{"compound": "RbAsSe2", "space_group": "P21/c", "method": "r2SCAN+rVV10", "net spin moment [μB/atom]": 0.00}